Calculated properties

monoclinic ZrO2 (P21/c), S on O's site, charge -1, spin 1/2, on the O site with 3 Zr at a mean 2.09 Å, about C1 symmetry, nucleus: Zr with 7 O at 2.07 to 2.28 Å, 3.17 Å from the atom with the most spin by PBEsol on HSE06 geometries (remark: not checked against measurements) => quadrupole coupling eQVzz/h of ⁹¹Zr -9.81 MHz
HfZrO4 (Pc), F on O's site next to N on O's site, polar orthorhombic phase, Hf and Zr in alternate (001) planes, charge -1, spin 1/2, on the O site with 1 Hf and 2 Zr at a mean 2.11 Å and the O site with 2 Hf and 2 Zr at a mean 2.19 Å, about C1 symmetry, nucleus: Zr with 7 O at 2.08 to 2.21 Å, 3.31 Å from the atom with the most spin by r²SCAN on HSE06 geometries (remark: not checked against measurements) => quadrupole coupling eQVzz/h of ⁹¹Zr 11.9 MHz